crystal & space group & case & functional & remark & result \\
\hline
CoSi & P213 & free-standing 1.77 nm thick (111) film, 28 atomic layers, unlike faces with the top one Co-terminated and cut 0.71 Å above the next Si layer, 300 K, current along [10-1] & RPBE on rescaled r²SCAN geometries & not checked against measurements; functionals differ widely on its moments & ballistic conductance per unit width for a Fermi level shift of -0.2 eV 3.70 G₀/nm; ballistic conductance per unit width for a Fermi level shift of -0.1 eV 2.65 G₀/nm; ballistic conductance per unit width for a Fermi level shift of +0.1 eV 4.39 G₀/nm; ballistic conductance per unit width for a Fermi level shift of +0.2 eV 3.43 G₀/nm \\
low-density amorphous structure of InGaZnO$_4$ at 5.24 grams per cubic centimetre & - & O atom (bonded to 1 In and 2 Ga; 3.66 Å from the defect) at an O vacancy holding one H (charge -1; as H on metal; the missing O was bonded to 2 In and 1 Zn; nearest metals In at 1.5 Å, In at 1.8 Å, Zn at 2.1 Å, Ga at 3.3 Å and Zn at 3.5 Å) & LAK on r²SCAN geometries & such values missed their lab check; a learned potential made the glass; it may ionize in a larger cell; metals trap two of the electrons, and in HSE06 such forms are almost never as stable as charge +1 & ¹⁷O NMR quadrupolar coupling parameter C_Q 3.32 MHz \\